{"formula": "bare Mo(110) versus methylated amorphous SiO2 (SiOCH model) with 2.8 Si-CH3 per nm² and 1.4 OH per nm²", "case": "initial uptake of bis(ethylcyclopentadienyl)ruthenium after the inhibitor (dimethylamino)trimethylsilane (100 Pa; a layer with a one-molecule gap in each cell wherever it stays, which leaves SiOCH with none), gas-phase precursor at a pressure of 10 Pa", "xc": "transition-state theory on rev-vdW-DF2//r2SCAN+rVV10 (no better than guessing on published processes)", "remark": "this method missed its lab check on sticking probabilities; first steps on ideal surfaces, not a film's selectivity; one patch of a glass that a learned potential made; the limits are for a further step that takes 1 s or no time; the slab may have a lower form; this approach missed its lab check on selectivity; uptake on Mo(110) may be too high; uptake on SiOCH may be too high", "lower bound on log10(r_uptake on Mo(110) / r_uptake on SiOCH) at 150 °C": 19.1, "orders of magnitude by which uptake on Mo(110) is faster than on SiOCH at 150 °C, upper limit": 22.0}